{"compound": "NaBaAgSnSe4", "space_group": "I-4", "method": "DFT-PBEsol", "remark": "without LO-TO splitting", "highest optical phonon frequency at Γ [cm-1]": 230}
{"compound": "monoclinic ordered HfTa0.25Nb0.75N2", "space_group": "Pm, no. 6", "system": "neutral Hf vacancy (VHf) (site 2 of 4), 32-atom cell, from the pure elements", "method": "DFT (r2SCAN)", "remark": "doubtful", "defect formation enthalpy ΔHf [eV]": 3.57}
{"compound": "tetragonal ordered Zr0.8Ti0.2C", "space_group": "I4/mmm, no. 139", "method": "hybrid DFT (HSE06)", "D(E) averaged from about 0.2 eV below to about 0.2 eV above EF [states/eV per atom]": 0.097}
{"compound": "monoclinic Sn6AgAu2Pd3", "space_group": "C2/m, no. 12", "system": "(100) facet, 6.6 Å film", "method": "hybrid DFT (HSE06)", "remark": "doubtful: it includes the strain energy of another functional's geometry", "surface formation energy [J m-2]": 0.90}
{"compound": "La4Ni3Sb8", "space_group": "P-4m2", "system": "neutral La vacancy (13-fold site), 30-atom cell", "method": "r2SCAN+rVV10", "D(E) averaged from about 0.4 eV below to about 0.4 eV above EF [states/eV per atom]": 0.559}
{"compound": "UB2", "space_group": "P6/mmm", "system": "neutral C interstitial, 36-atom cell", "method": "HSE12s", "D(E) averaged from about 0.4 eV below to about 0.4 eV above EF [states/eV per atom]": 0.574}
{"compound": "trigonal PbLa2I2", "space_group": "P-3m1, no. 164", "method": "rVV10", "shear modulus (VRH average) [GPa]": 11.57, "Hill Young's modulus EH [GPa]": 29.94, "single-crystal elastic constant C11 [GPa]": 47.44, "single-crystal elastic constant C12 [GPa]": 18.39, "single-crystal elastic constant C13 [GPa]": 15.84}
{"compound": "tetragonal ordered TiTa0.5Nb0.5RuAl5", "space_group": "I4/mmm, no. 139", "method": "optB88-vdW", "volume per atom [Å3/atom]": 15.6}
{"compound": "TiMoN", "space_group": "P4/nmm", "system": "(100) surface, 4.6 Å film", "method": "DFT (r2SCAN)", "WF [eV]": 3.58}
{"compound": "orthorhombic Mg2BaS3", "space_group": "Immm, no. 71", "system": "neutral Mg vacancy (VMg), 30-atom cell", "method": "hybrid DFT (HSE06)", "remark": "doubtful: the moment doesn't fit the electron count, so bands are partly filled on this k-mesh", "theoretical widest band gap in the vicinity of the Fermi level [eV]": 2.431, "theoretical gap between the highest occupied and lowest unoccupied levels [eV]": 0.000, "net spin magnetic moment per cell [μB]": 1.75, "maximum site-projected spin moment [μB]": 0.395}
{"compound": "tetragonal Sn2VTa5", "space_group": "P-4m2, no. 115", "system": "substitutional In impurity at the Sn site (In_Sn), 1 in 8", "method": "hybrid DFT (HSE06)", "remark": "doubtful: it includes the strain energy of another functional's geometry", "energy of substitution [eV]": 0.90}
{"compound": "monoclinic Mo5Ta11", "space_group": "Pm, no. 6", "system": "neutral antisite Mo on the Ta sublattice (MoTa) (site 2 of 8), 32-atom cell, Ta-rich", "method": "DFT (r2SCAN)", "defect formation enthalpy ΔHf [eV]": -0.15}
{"compound": "tetragonal Al4CoGd2Ge2", "space_group": "I4/mmm, no. 139", "system": "(101) facet, 8.0 Å film", "method": "DFT (r2SCAN)", "theoretical energy gap [eV]": 0.00}
{"compound": "trigonal IrScBaO6", "space_group": "P312, no. 149", "system": "neutral H at an interstitial site (H_i), 27-atom cell", "method": "DFT (LDA)", "D(E) averaged from about 0.4 eV below to about 0.4 eV above EF [states/eV per atom]": 0.686, "spin polarisation near the Fermi level [%]": 7.34, "net spin magnetic moment per cell [μB]": 2.268, "maximum site-projected spin moment [μB]": 0.850}
{"compound": "TlI3", "space_group": "Pnma", "system": "(010) surface, 15.5 Å film", "method": "SOGGA", "ionization potential (IP) [eV]": 5.96}
{"compound": "triclinic Ti3Se", "space_group": "P1, no. 1", "system": "substitutional Te impurity at the Se site (TeSe), 1 in 8", "method": "DFT-PBEsol", "remark": "doubtful: it relaxed to a cell whose proportions differ from the given one's by over 8%", "D(E) averaged from about 0.4 eV below to about 0.4 eV above EF [states/eV per atom]": 0.876}